Computed values

According to r2SCAN, the magnesium palladium antimonide MgPd₅Sb (P4/mmm) has a Sb NQCC (absolute value) of 49.4 MHz and a position of the highest-frequency peak in the antimony NQR spectrum of 14.8 MHz. According to r2SCAN, the strontium bismuth zirconium oxide Sr₂BiZrO₆ (P2₁/c) has a Bi NQCC (absolute value) of 36.5 MHz, a position of the highest-frequency peak in the bismuth NQR spectrum of 5.61 MHz, a principal EFG component Vzz at the Zr site of 1.38 ×10²¹ V/m², an EFG asymmetry (Zr) of 0.49, a Zr NQCC (absolute value) of 5.89 MHz and a position of the highest-frequency peak in the zirconium NQR spectrum of 1.69 MHz. According to r2SCAN, Ba2SrCaPd (P4/mmm) has a Ca NQCC (absolute value) of 3.92 MHz, a position of the highest-frequency peak in the calcium NQR spectrum of 0.841 MHz, a principal EFG component Vzz at the Pd site of -3.02 ×10²¹ V/m², an EFG asymmetry (Pd) of 0.00, a Pd NQCC (absolute value) of 48.2 MHz and a position of the highest-frequency peak in the palladium NQR spectrum of 14.5 MHz. According to r2SCAN+rVV10, the potassium sodium magnesium bromide K₃Na₃MgBr₈ (R3̄m) has a Na NQCC (absolute value) of 0.712 MHz, a position of the highest-frequency peak in the sodium NQR spectrum of 0.362 MHz, a principal EFG component Vzz at the Mg site of 0.117 ×10²¹ V/m², an EFG asymmetry (Mg) of 0.00, a Mg NQCC (absolute value) of 0.564 MHz and a position of the highest-frequency peak in the magnesium NQR spectrum of 0.169 MHz. At the r2SCAN level, intermetallic YAgIn₂ (P4/mmm) shows an In NQCC (absolute value) of 229 MHz and a position of the highest-frequency peak in the indium NQR spectrum of 38.2 MHz. At the r2SCAN level, intermetallic MnCoGa₂ (I4/mmm) shows a Co NQCC (absolute value) of 78.0 MHz, a position of the highest-frequency peak in the cobalt NQR spectrum of 16.7 MHz, a principal EFG component Vzz at the Ga site of -3.44 ×10²¹ V/m², an EFG asymmetry (Ga) of 0.00, a Ga NQCC (absolute value) of 14.2 MHz and a position of the highest-frequency peak in the gallium NQR spectrum of 7.11 MHz. According to r2SCAN, intermetallic SrIrPdGa₂ (P4/nmm) has a Pd NQCC (absolute value) of 60.3 MHz and a position of the highest-frequency peak in the palladium NQR spectrum of 18.1 MHz. According to r2SCAN, BaInOsO6 (P312) has an In NQCC (absolute value) of 86.2 MHz, a position of the highest-frequency peak in the indium NQR spectrum of 14.3 MHz, a principal EFG component Vzz at the O site of 5.58 ×10²¹ V/m², an EFG asymmetry (O) of 0.73, an O NQCC (absolute value) of 3.45 MHz and a position of the highest-frequency peak in the oxygen NQR spectrum of 0.955 MHz. According to r2SCAN, Pd8Ge2Sb (C2/m) has a Sb NQCC (absolute value) of 133 MHz and a position of the highest-frequency peak in the antimony NQR spectrum of 36.8 MHz. At the r2SCAN level, the scandium cobalt tin germanide ScCo₄Sn₂Ge₄ (I4̄2m) shows a Co NQCC (absolute value) of 23.6 MHz, a position of the highest-frequency peak in the cobalt NQR spectrum of 4.96 MHz, a principal EFG component Vzz at the Sn site of 27.6 ×10²¹ V/m², an EFG asymmetry (Sn) of 0.28, a principal EFG component Vzz at the Ge site of -15.7 ×10²¹ V/m² and an EFG asymmetry (Ge) of 0.07. At the r2SCAN+rVV10 level, intermetallic BaSrRhGa (R3m) shows a Sr NQCC (absolute value) of 15.7 MHz, a position of the highest-frequency peak in the strontium NQR spectrum of 2.61 MHz, a principal EFG component Vzz at the Rh site of 5.27 ×10²¹ V/m², an EFG asymmetry (Rh) of 0.00, a principal EFG component Vzz at the Ga site of 9.60 ×10²¹ V/m² and an EFG asymmetry (Ga) of 0.00. At the r2SCAN level, HfTaCN (R3m) shows a Ta NQCC (absolute value) of 138 MHz, a position of the highest-frequency peak in the tantalum NQR spectrum of 29.6 MHz, a principal EFG component Vzz at the C site of 0.19 ×10²¹ V/m², an EFG asymmetry (C) of 0.00, a principal EFG component Vzz at the N site of -0.49 ×10²¹ V/m² and an EFG asymmetry (N) of 0.00. According to r2SCAN, the lanthanum ruthenium boride La₂RuB₁₀ (Pbam) has a Ru NQCC (absolute value) of 48.6 MHz and a position of the highest-frequency peak in the ruthenium NQR spectrum of 14.3 MHz. According to r2SCAN+U, DyNi(SO4)(OH)3 (Pnma) has a S NQCC (absolute value) of 1.69 MHz and a position of the highest-frequency peak in the sulfur NQR spectrum of 0.869 MHz. According to r2SCAN, the strontium gold indium silicide SrAu₇In₂Si₂ (C2/m) has an In NQCC (absolute value) of 304 MHz, a position of the highest-frequency peak in the indium NQR spectrum of 50.6 MHz, a principal EFG component Vzz at the Si site of 1.99 ×10²¹ V/m² and an EFG asymmetry (Si) of 0.28. At the r2SCAN level, intermetallic Ti₃MnRh₂Ga₃ (P6̄2m) shows a Ga NQCC (absolute value) of 19.3 MHz and a position of the highest-frequency peak in the gallium NQR spectrum of 9.85 MHz. At the r2SCAN+rVV10 level, the barium beryllium zirconium sulfide Ba₂BeZrS₅ (Cmc2₁) shows a Zr NQCC (absolute value) of 39.7 MHz and a position of the highest-frequency peak in the zirconium NQR spectrum of 11.7 MHz. According to r2SCAN, intermetallic Sc₂Pt₂Ga (Immm) has a Ga NQCC (absolute value) of 47.8 MHz and a position of the highest-frequency peak in the gallium NQR spectrum of 25.3 MHz. According to r2SCAN+U+rVV10, C₂H₁₈MnN₂O₁₂S₂ (P1̄) has a S NQCC (absolute value) of 1.77 MHz and a position of the highest-frequency peak in the sulfur NQR spectrum of 0.911 MHz. According to r2SCAN, Cu2In2SeS3 (C2) has an In NQCC (absolute value) of 11.9 MHz, a position of the highest-frequency peak in the indium NQR spectrum of 1.84 MHz, a principal EFG component Vzz at the Se site of -16.7 ×10²¹ V/m² and an EFG asymmetry (Se) of 0.40. According to r2SCAN, intermetallic Ti₃Mo₂Pd (P4/mmm) has a Pd NQCC (absolute value) of 137 MHz and a position of the highest-frequency peak in the palladium NQR spectrum of 41.2 MHz. At the r2SCAN level, HfZrCo₂Ir₂Zn₂ (P4̄m2) shows a Zr NQCC (absolute value) of 2.27 MHz, a position of the highest-frequency peak in the zirconium NQR spectrum of 0.673 MHz, a principal EFG component Vzz at the Co site of -0.40 ×10²¹ V/m², an EFG asymmetry (Co) of 0.38, a Co NQCC (absolute value) of 4.01 MHz and a position of the highest-frequency peak in the cobalt NQR spectrum of 0.847 MHz. At the r2SCAN+rVV10 level, the cesium rubidium technetium bromide CsRb₂TcBr₈ (P2/m) shows a Rb NQCC (absolute value) of 8.44 MHz, a position of the highest-frequency peak in the rubidium NQR spectrum of 4.25 MHz, a principal EFG component Vzz at the Tc site of -0.72 ×10²¹ V/m², an EFG asymmetry (Tc) of 0.92, a Tc NQCC (absolute value) of 2.25 MHz and a position of the highest-frequency peak in the technetium NQR spectrum of 0.348 MHz. At the r2SCAN level, intermetallic CaAu₈Ga₄ (I4/mmm) shows a Ga NQCC (absolute value) of 15.2 MHz and a position of the highest-frequency peak in the gallium NQR spectrum of 7.71 MHz.